Calculated properties

Calculations on Hf2ZrN [Cmmm, No. 65] with r2SCAN+SOC yield a near-Fermi-level density of states (DOS, window half-width ≈ 0.2 eV) of 0.418 states/eV per atom and a ⟨v_F⟩ of 4.200 10⁵ m/s.

Calculations on CaSnTe2 [P4/mmm, No. 123] ((001) plane strained biaxially by -1.5%) with PBEsol yield a mean atomic volume of 30.3 A^3/atom.

With TPSS, we obtain for PdAuIn2 [P-3m1, No. 164] ((0001) plane strained biaxially by -3%) a near-Fermi-level density of states (DOS, window half-width ≈ 0.2 eV) of 0.486 states/eV per atom and a ⟨v_F⟩ of 8.333 10⁵ m/s.

With HSE06, we obtain for RbLiCu2Br4 [I222] a softest optical mode frequency at q = 0 (negative if unstable) of 28.02 cm^-1.

With B1WC, we obtain for BiSbSTeSe [Cm, No. 8] ((100) plane strained biaxially by +2%) a calculated band gap of 0.68 eV.

Calculations on NaLuO2 [P63/mmc, No. 194] (at 6 GPa) with N12 yield a mean atomic volume of 12.5 A^3/atom.

With PET-OMat-S (machine-learned potential), we obtain for AlNi2Cu3 [P6/mmm, No. 191] a ΔH_f of -0.01 eV per atom.

Calculations on LiCaIrH6 [F-43m] with N12 yield a polycrystalline shear modulus in the Voigt-Reuss-Hill approximation of 30.89 GPa, a Young's modulus (Voigt–Reuss–Hill average) of 76.85 GPa, an elastic constant C11 of 96.56 GPa, an elastic constant C12 of 26.80 GPa and an elastic constant C44 of 28.48 GPa.

Calculations on LiNbO3-type MgTiO3 [R3c] (-1.5% uniaxial strain along [0001]) with r2SCAN yield a strain energy of 1.913 meV per atom and an applied uniaxial stress (σ > 0 for tension) of -3.695 GPa.

Calculations on Ag4Al [Immm, No. 71] with LDA yield a ΔH_f of -0.07 eV per atom.

With PBEsol, we obtain for VSi5C6 [P3m1, No. 156] a bulk modulus of 216 GPa.

With PBEsol, we obtain for B3 AlP a highest Gamma-point phonon wavenumber of the calculated cell of 434.1 cm^-1.